First-principles data

Within r2SCAN meta-GGA, an O atom (bonded to 2 In, 1 Ga and 1 Zn; 2.90 Å from the defect) at an O vacancy holding two H (charge +2; as one H on metal and a hydroxyl; the missing O was bonded to 2 In and 2 Zn; nearest metals In at 2.0 Å, In at 2.2 Å, Zn at 2.2 Å, Zn at 2.3 Å and Ga at 3.4 Å) in low-density non-crystalline InGaZnO4 (mass density 5.24 g/cm³) (remark: such values missed their lab check; a learned potential made the glass) is found to have a C_Q(¹⁷O) of 1.78 MHz and a quadrupolar asymmetry of 0.62.